Hf2MnCo3 (space group R-3m) | r2SCAN | formation energy from the elements -0.3 eV per atom